Computed values

c-Si, complex formed by a substitutional Au impurity and Li at an interstitial site, charge -2, atom: Li with 1 Au at 2.40 Å and 9 Si at 2.48 to 2.76 Å, part of the defect by PBEsol ΔSCF on r2SCAN geometries (remark: such values missed their lab check, which had only other elements; one k-point can split like atoms by about 0.3 eV) → core-level Li 1s binding-energy shift (relative to interstitial Li at charge +1) -1.66 eV
monoclinic HfO2, complex formed by a substitutional Si impurity at the Hf site and Li at an interstitial site, charge +1, atom: Li with 5 O at 1.90 to 2.08 Å, 1 Si at 2.43 Å and 1 Hf at 2.78 Å, part of the defect by HSE06 ΔSCF on r2SCAN geometries (remark: such values missed their lab check, which had only other elements) → core-level Li 1s binding-energy shift (relative to Li on Hf's site at charge -3) 0.63 eV